First-principles data

compound	system	functional	remark	Bader charge of C (ground state) [e]	Bader charge of C (with the core hole, counting its charge) [e]	adsorbate's gain of Bader electrons with the core hole (which overstates the charge transfer)	range of the initial-state C 1s shifts over the like atoms (highest less lowest) [eV]
α-quartz SiO2(0001) with 9.7 geminal silanols per nm²	C atom (in C12H33HfN4; bonded to 3 H and N; 1.6 Å above the adsorbate-free surface's top heavy atom; one of 2 alike) of reacted Hf(NEtMe)4 (turned into C12H33HfN4 (with H from the slab, on O)), coverage 0.70 per nm²	r2SCAN on r2SCAN+rVV10 geometries	other products may be lower	0.36	-0.77	0.07	0.27